[RPBE + defect scattering theory] LaSi2 (I4_1/amd, tetragonal), O_i-V_La associate (remark: not checked against measurements; probably only metastable against splitting into two defects): direction-averaged residual resistivity per atomic percent in the dilute limit = 24.6 μΩ cm per at.%
[LAK + defect scattering theory] Cu (Fm-3m), interstitial C next to a vacancy of Cu: dρ_0/dc (c → 0) = 8.94 μΩ cm per at.%
[PBEsol + defect scattering theory] HfSi (Pnma, orthorhombic), O_i-V_Hf associate (remark: not checked against measurements; only the initial slope, as a whole at.% may add far less; spin-orbit coupling would change it): direction-averaged residual resistivity per atomic percent in the dilute limit = 110 μΩ cm per at.%
[r2SCAN + defect scattering theory] AuAl (P2_1/m, monoclinic), C at a vacancy of Au near Au on Al's site, replacing one 2e Al atom whose nearest neighbor is Au at 2.61 Å, cell with β = 92° (remark: not checked against measurements; may depend on the cell's size): direction-averaged residual resistivity per atomic percent in the dilute limit = 35.7 μΩ cm per at.%, dρ_0,a/dc (c → 0) = 55.4 μΩ cm per at.%, dilute-limit defect resistivity per at.% for current along b = 33.8 μΩ cm per at.%, dilute-limit defect resistivity per at.% for current along c = 18.0 μΩ cm per at.%
[LAK + defect scattering theory] Pt2Al3 (P-3m1, trigonal), O at a vacancy of Pt near Pt on Al's site, replacing one 1a Al atom (remark: not checked against measurements): direction-averaged residual resistivity per atomic percent in the dilute limit = 49.4 μΩ cm per at.%
[RPBE + defect scattering theory] Cu2Al3 (P-3m1, trigonal), O at a vacancy of Cu near Cu on Al's site, on one Al 2d site (remark: not checked against measurements): direction-averaged residual resistivity per atomic percent in the dilute limit = 25.5 μΩ cm per at.%
[r2SCAN + defect scattering theory] Al6Re (Cmcm, orthorhombic), N_i-V_Al associate, vacancy on the 8f Al site, in a hole beside the vacant site (remark: not checked against measurements; only the initial slope, as a whole at.% may add far less; only metastable, as the same atoms are lower as a pair): direction-averaged residual resistivity per atomic percent in the dilute limit = 90.7 μΩ cm per at.%, dρ_0,a/dc (c → 0) = 140 μΩ cm per at.%, dilute-limit defect resistivity per at.% for current along b = 65.9 μΩ cm per at.%, dilute-limit defect resistivity per at.% for current along c = 66.6 μΩ cm per at.%
[PBEsol + defect scattering theory] Cu3Al (Pmmn), interstitial C next to a vacancy of Cu, vacancy on the 4e Cu site, with the a axis shorter than b (remark: not checked against measurements): direction-averaged residual resistivity per atomic percent in the dilute limit = 12.6 μΩ cm per at.%
[RPBE + defect scattering theory] OsAl (Pm-3m), interstitial C next to a vacancy of Os (remark: not checked against measurements; spin-orbit coupling would change it): dρ_0/dc (c → 0) = 11.5 μΩ cm per at.%
[LAK + defect scattering theory] Pd2Al3 (P-3m1, trigonal), O_i-V_Al associate, Al(2d) vacancy (remark: not checked against measurements; only metastable, as the same atoms are lower as a pair): direction-averaged residual resistivity per atomic percent in the dilute limit = 27.9 μΩ cm per at.%
[RPBE + defect scattering theory] Al3Li (Pm-3m), rearranged defect that began as N on Al's site (remark: not checked against measurements; a host atom left its site as it relaxed; another form has nearly the same energy): dρ_0/dc (c → 0) = 12.0 μΩ cm per at.%
[PBEsol + defect scattering theory] TiSi2 (Fddd), interstitial B next to a vacancy of Ti, in a hole beside the vacant site, with a the shortest axis and c the longest (remark: not checked against measurements; another form has nearly the same energy): direction-averaged residual resistivity per atomic percent in the dilute limit = 35.9 μΩ cm per at.%